{"compound": "a single Cr adatom on Ru(0001)", "method": "r2SCAN+rVV10", "remark": "this method missed its lab check on metal adatoms; functionals disagree on its spin", "energy change on adsorbing an isolated atom on the surface (negative if bound) [eV]": -3.201}
{"compound": "isolated Ru atom on Pt(111) precovered with 1/4 monolayer of I", "method": "RPBE", "remark": "the same calculation in r2SCAN+rVV10 missed its lab check on metal adatoms; the adatom is only metastable, as it can enter the surface; the adatom is metastable, as it's lower once it enters or rearranges the surface; functionals disagree on its spin; the added element's arrangement is assumed", "energy change on adsorbing an isolated atom on the surface (negative if bound) [eV]": -4.699}
{"compound": "a single Mo adatom on two layers of pseudomorphic Zn on Cu(100)", "method": "RPBE", "remark": "the same calculation in r2SCAN+rVV10 missed its lab check on metal adatoms; a lower site may have been missed; the adatom is metastable, as it's lower once it enters or rearranges the surface; the adatom is partly embedded, or the surface buckles under it; probably depends on the cell's size; functionals disagree on its spin; the added element's arrangement is assumed", "energy change on adsorbing an isolated atom on the surface (negative if bound) [eV]": -2.632}
{"compound": "single Ag atom adsorbed on W(110) at a biaxial strain of −1.5%", "method": "RPBE", "remark": "the same calculation in r2SCAN+rVV10 missed its lab check on metal adatoms", "energy change on adsorbing an isolated atom on the surface (negative if bound) [eV]": -2.306}